* (10-10)-oriented rhombohedral Zn3Al2S6 surface (R3, No. 146): r2SCAN meta-GGA surface energy σ 0.65 J m-2
* (221)-oriented cubic Fe13Ge3 surface (Pm-3m, No. 221): r2SCAN meta-GGA surface energy σ 2.11 J m-2
* (10-12)-oriented hexagonal BaAlGe surface (P-6m2, No. 187): r2SCAN meta-GGA surface energy σ 0.80 J m-2
* (001)-oriented orthorhombic HfFe2Si2 surface (Pbcm, No. 57): r2SCAN meta-GGA surface energy σ 1.91 J m-2